Simulation summary

At the HSE06 level, zinc-blende GeSi [F-43m] (temperature: 800) shows a phonon thermal conductivity along c at 800 K from Boltzmann transport calculations with the HSE06 hybrid functional of 45.81 W/mK.